| Crystal | Space group | System | Functional | Remark | Principal ¹⁷⁷Hf hyperfine value (smallest in size) [MHz] | Principal ¹⁷⁷Hf hyperfine value (middle in size) [MHz] | Principal ¹⁷⁷Hf hyperfine value (largest in size) [MHz] |
|---|---|---|---|---|---|---|---|
| o-HfO2 | Pca21, no. 29 | O vacancy complexed with a F-on-O substitution, charge 0, spin 1/2, on the O site with 3 Hf at a mean 2.10 Å and the O site with 4 Hf at a mean 2.18 Å, about C1 symmetry, nucleus: Hf with 6 O at 2.03 to 2.23 Å, 3.35 Å from the atom with the most spin | DFT-HSE06 | hardly checked against measurements for such a metal; the electron may be partly the host's own; the orbital term is left out, and may be large; the isotropic part lacks core polarization | 60.0 | 64.5 | 80.1 |
| HfZrO4 | Pc | La on Zr's site next to La on Zr's site, polar orthorhombic phase, Hf and Zr in alternate (001) planes, charge -1, spin 1/2, about C1 symmetry, nucleus: Hf with 7 O at 1.98 to 2.30 Å, 3.97 Å from the atom with the most spin | DFT-HSE06 | this charge is never the stable one; the isotropic part lacks core polarization | 9.82 | 10.1 | 24.7 |